Computed values

crystal, system, theory, remark, log10 of the backward rate constant (s⁻¹) at 250 °C
"amorphous Al2O3 with 7.2 OH per nm², carrying the product of O-H* + RuCp2 → O-Ru(C5H5)* + CpH", "reaction Ru(C5H5)* + H2 → RuH(C5H5)* + H* (with that H on an atom that held the fragment), 1.11 nm² cell, gas at 10 Pa", transition-state theory on r²SCAN+rVV10, not checked against measurements; one patch of a glass that a learned potential made; the slab has a lower form, 7.8